Simulation summary

Crystal  Case  Functional  Remark  Shortest hydrogen-bond length from H to its acceptor (accepted from N) [Å]  Height above the adsorbate-free surface's top heavy atom [Å]
AlN(0001) with NH₂ (θ = 3/4) and NH₃ (θ = 1/4) coadsorbed on separate top-layer Al atoms  F atom (no bond to the surface; accepting 3 H bonds from N) of reacted hexafluorobutadiene (split into C4HF5 (with H from the slab, on N) and F (with no bond to the surface)), coverage 1.00 per nm²  r2SCAN+rVV10  the slab has an unscreened polarization field; other products may be lower  1.31  1.8